r2SCAN+rVV10 run on amorphous Ta2O5 surface with an OH density of 4.7 nm⁻², reaction OH* + Hacac → acac* + H2O (Hacac = acetylacetone (enol)), 1.27 nm² supercell (remark: one patch of a glass that a learned potential made; the slab has a lower form) finished: Bader charge of the reacting Ta atom at the transition state = 3.06 e, Bader charge of the reacting H atom at the transition state = 0.66 e